Computed values

Task: estimate the DD-PBE0 on HSE06 geometries result for the aluminum–zinc complex (AlSi–ZnSi) in Si (charge 0, spin 1/2, about Cs symmetry, nucleus: Si with 1 Zn at 2.32 Å and 3 Si at 2.33 to 2.36 Å, 4.06 Å from the atom with the most spin) (remark: the cell is far too small for this state; rough, as it's sensitive to the k-mesh; the isotropic part lacks core polarization).
Answer: Fermi-contact hyperfine coupling a for silicon-29 9.09 MHz and ²⁹Si dipolar hyperfine coupling T (A∥ = a_iso + 2T) -1.41 MHz

Q: What does PBEsol on HSE06 geometries give for a carbon-site vacancy (VC) in 3C-SiC (#216) (3C polytype, charge +1, spin 1/2, about Cs symmetry, nucleus: Si with 4 C at 1.88 to 1.89 Å, 5.44 Å from the atom with the most spin, mean of 4 alike) (remark: not a gapped ground state in this method; the isotropic part lacks core polarization)?
A: The Fermi-contact hyperfine coupling a for silicon-29 is -3.90 MHz and the ²⁹Si dipolar hyperfine coupling T (A∥ = a_iso + 2T) is -0.55 MHz.